Computed values

[r²SCAN+rVV10] EtOH adsorbed on bare β-Si3N4(10-10), associative (non-dissociative) adsorption at 0.76 nm⁻² (remark: a bond of the surface opens): deformation energy of the surface = 0.41 eV, adsorbate distortion energy = 0.17 eV, E_int between the deformed adsorbate and surface = -2.67 eV, nonlocal dispersion component of E_ads = -0.23 eV
[r²SCAN+rVV10] HBr adsorbed on fluorinated hexagonal La2O3(0001) with 15.0 F per nm², associative (non-dissociative) adsorption at 0.83 nm⁻² (remark: one of several forms of this termination; the surface is metastable, as it has a lower form; at best metastable, as a reacted form is lower in r2SCAN+rVV10): deformation energy of the surface = 0.04 eV, adsorbate distortion energy = 0.00 eV, E_int between the deformed adsorbate and surface = -0.43 eV, nonlocal dispersion component of E_ads = -0.12 eV, ZPE change on adsorption = 0.04 eV, maximum harmonic frequency of the adsorbate = 2453 1/cm
[r²SCAN+rVV10] HBr adsorbed on H-terminated Ge(110), with one H on each top Ge atom, associative (non-dissociative) adsorption at 0.74 nm⁻²: deformation energy of the surface = 0.01 eV, adsorbate distortion energy = 0.00 eV, E_int between the deformed adsorbate and surface = -0.17 eV, nonlocal dispersion component of E_ads = -0.09 eV, ZPE change on adsorption = 0.02 eV, maximum harmonic frequency of the adsorbate = 2433 1/cm
[r²SCAN+rVV10] O2 adsorbed on bare ZrN(100), coverage 0.73 per nm², intact (remark: the program warned about an electronic state): deformation energy of the surface = 0.93 eV, adsorbate distortion energy = 1.23 eV, E_int between the deformed adsorbate and surface = -6.26 eV, nonlocal dispersion component of E_ads = -0.10 eV, ZPE change on adsorption = 0.05 eV, maximum harmonic frequency of the adsorbate = 909 1/cm